Simulation summary

- CuNiSbS3 (P212121), (001) surface, no spin: r²SCAN ionization potential 5.2 eV
- Sr5Nb4O15 (P-3m1), (0001) surface: r2SCAN+rVV10 ionization potential 5.4 eV
- Mn3(BO3)2 (Pnnm), (011) surface: r2SCAN+U ionization potential 5.2 eV
- Cs2SiB4O9(100) (C2): r²SCAN ionization potential 5.6 eV
- Rb4MgCl6(11-20) (R-3c): r2SCAN+rVV10 ionization potential 6.2 eV
- V2SiO5 (I41/amd), (001) surface: r²SCAN ionization potential 4.6 eV
- fresnoite (Ba2TiSi2O8), (100)-oriented surface: r²SCAN ionization potential 5.9 eV
- Hg2CdS3(100) (Cmc21): r2SCAN+rVV10 ionization potential 5.5 eV
- P4O8 (phosphorus tetroxide) (C2/c), (11-1)-oriented surface: r2SCAN+rVV10 ionization potential 7.5 eV
- ErPaO4(101) (P4/mmm): r²SCAN (remark: 4f levels left out) ionization potential 6.5 eV
- Ba3BiN (P63/mmc), (10-10) surface: r²SCAN ionization potential 3.2 eV
- ordered GaSb0.75As0.25(102) (I-42m): r2SCAN+rVV10 ionization potential 4.8 eV
- SbB3O6(20-1) (C2): r²SCAN ionization potential 7.8 eV
- inverse spinel nickel aluminate(110) (Imma): r2SCAN+U ionization potential 5.9 eV
- Pb5Bi2Te8(0001) (P-3m1): r2SCAN+rVV10 ionization potential 5.2 eV
- BPS4 (boron thiophosphate) (I222), (011)-oriented surface: r2SCAN+rVV10 ionization potential 6.1 eV
- Ba2Nd2Cu2Ti2O11 (P4/mmm), (104) surface: r²SCAN (remark: 4f levels left out) ionization potential 5.3 eV
- pectolite (NaCa2Si3O8(OH)), (100)-oriented surface: r²SCAN ionization potential 7.5 eV
- InAlTe3(010) (Cc): r²SCAN ionization potential 5.3 eV
- BeSnSb2(110) (I-42d): r2SCAN+rVV10 ionization potential 4.7 eV
- SrReN3(110) (C2/c): r²SCAN ionization potential 5.0 eV
- Lu11HfSb3SiO28(30-1) (C2/m): r²SCAN ionization potential 6.0 eV
- Ni5O8(0001) (R-3m): r2SCAN+U ionization potential 5.1 eV
- In2Ti2O7(111) (C2/m): r²SCAN ionization potential 7.1 eV
- MnTaNbO6(011) (P21212): r²SCAN ionization potential 5.3 eV
- Ag2CdSnSe2S2(100) (C2): r²SCAN ionization potential 5.4 eV
- AgCu2PSe4(001) (I-42m): r2SCAN+rVV10 ionization potential 5.1 eV
- LiCN (lithium cyanide) (Pnma), (011)-oriented surface: r²SCAN ionization potential 7.6 eV
- HfSnO3 (R-3), (0001) surface: r2SCAN+rVV10 ionization potential 5.3 eV
- Sr2MnSn2O8(100) (C2/m): r2SCAN+U ionization potential 3.4 eV
- Li3LaAs2(0001) (P-3m1): r²SCAN ionization potential 3.3 eV
- ZnGa2SiAs4(102) (I-42m): r²SCAN ionization potential 5.2 eV